Calculated properties

formula  space group  functional  energy below which phonons contribute half of the electrical resistivity at 77 K [meV]
silver subfluoride (Ag$_2$F)  P-3m1  DFT-r2SCAN  10
cubic Laves phase Pt$_2$La  -  DFT-r2SCAN  7.7
YScPd  Pnma  DFT-r2SCAN  9.7
Pt$_2$PdSc  P4/mmm  DFT-r2SCAN  13
SnAuY  P6$_3$mc  PBEsol + SOC  8.4
HfRuPtZn  F-43m  PBEsol + SOC  11
full-Heusler Ni2HfSn  Fm-3m  DFT-r2SCAN  8.7
Pt$_5$Ba  P6/mmm  PBEsol + SOC  9.9
Ru$_2$La$_5$  C2/c  DFT-r2SCAN  7.1
CuPdYSi$_2$  I-4m2  DFT-r2SCAN  15
ZrPd2Si2  I4/mmm  DFT-r2SCAN  11
Sn$_3$La$_6$O$_2$  I4/mmm  PBEsol + SOC  11
Ni$_4$LaB  P6/mmm  DFT-r2SCAN  13
CuIr$_2$Y$_2$  Immm  DFT-r2SCAN  9.8
InSc$_8$S$_4$  I4/m  DFT-r2SCAN  15
CdPd$_2$Sm$_2$  P4/mbm  DFT-r2SCAN  9.0